Calculated properties

Ti-doped polar orthorhombic ZrO2 (Pca2₁) with Ti on 12.5% of cation sites, unstressed, a single quasi-random Zr28Ti4O64 supercell, uniform P reversal in which polar and spacer layers trade places
functional: r2SCAN meta-GGA
remark: the same calculation in r2SCAN+rVV10 missed its lab check; another path to the same state is lower; real films switch at far lower fields
intrinsic coercive field from max. dE/dP along the path, forward switching: 6.2 MV/cm
theoretical intrinsic coercivity from the steepest slope of the polarization-reversal path, backward: 7.9 MV/cm

NH2_ads + O_ads → NH_ads + OH_ads over IrSi(011) with Si termination (cell axes b < a < c)
functional: harmonic transition-state theory on rev-vdW-DF2
remark: this method missed its lab check on barriers
base-10 logarithm of the per-site reverse rate constant in s⁻¹ at 300 °C and unit coverages: 12.5

a stack of amorphous HfO2 between TiN(001) electrodes with 5.2 more O per nm², interface 2
functional: HSE06 hybrid DFT
remark: one small model of the interface; this method failed its lab check on electron barriers
p-type Schottky barrier height (Fermi level to oxide VBM): 2.54 eV

water attack on SiH(OSiH3)2–OSiH3 (molecular model of hydridosilsesquioxane) in the aqueous phase with cleavage of the Si–O bond, associative mechanism, in pure water, 3 extra water molecules treated explicitly
functional: r2SCAN-D4/SMD//B3LYP-D4
remark: this method missed its lab check
reactant-complex free energy at 25 °C, referenced to the free reactants: 24.6 kJ mol⁻¹
relative Gibbs energy of TS1 (Si-O formation, 25 °C, separated reactants taken as zero): 56.6 kJ mol⁻¹
free-energy difference at 25 °C (first intermediate, an adduct, minus separated reactants): 54.1 kJ mol⁻¹
Gibbs free energy of the second intermediate (adduct) relative to the separated reactants at 25 °C: 72.0 kJ mol⁻¹
Gibbs energy ΔG of the post-reactive complex relative to the reactants at infinite separation (25 °C): 26.4 kJ mol⁻¹

HCN* → CN* + H* on the N-terminated ε-TaN(10-11) surface
functional: harmonic transition-state theory on optB88-vdW//rev-vdW-DF2
remark: the same calculation in rev-vdW-DF2 missed its lab check on barriers
log₁₀ of the forward rate constant k_f (s⁻¹) at 200 °C: 3.6
log₁₀ of the forward rate constant k_f (s⁻¹) at 300 °C: 5.3
log₁₀ of the forward rate constant k_f (s⁻¹) at 400 °C: 6.5
base-10 logarithm of the per-site reverse rate constant in s⁻¹ at 300 °C and unit coverages: 4.0
log10 γ at 300 °C, γ = reaction probability per gas-surface collision: 0.0

amorphous indium gallium zinc oxide with an atomic ratio of In:Ga:Zn = 1:1:4, O atom (bonded to 1 Ga and 2 Zn at 1.82 to 1.89 Å), no defects, quench #4
functional: r2SCAN with semicore states
remark: such values missed their lab check; a learned potential made the glass
NQCC C_Q for ¹⁷O: 4.37 MHz

CuBe (Pm-3m), slip by [001] on (100)
functional: r2SCAN meta-GGA
remark: not checked against measurements
γ_usf with in-plane atomic positions held fixed and relaxation along the plane normal: 1802 mJ/m²
position of the unstable stacking fault as a fraction of the slip vector (normal relaxation only): 0.5
ideal shear strength (atoms relaxed only normal to the slip plane): 21.07 GPa

m-zirconium dioxide, oxygen divacancy (Vac_O–Vac_O), charge +1, spin 1/2, on the O site with 4 Zr at a mean 2.21 Å and the O site with 3 Zr at a mean 2.09 Å, about C1 symmetry, nucleus: Zr with 6 O at 2.05 to 2.18 Å, 4.14 Å from the atom with the most spin
functional: PBEsol on HSE06 geometries
remark: hardly checked against measurements for such a metal; much of the isotropic part may be the PAW potential's error; the isotropic part is numerically unsure by about 3 MHz; the orbital term is left out, and may be large; the isotropic part lacks core polarization
⁹¹Zr Fermi contact term A_iso: -55.5 MHz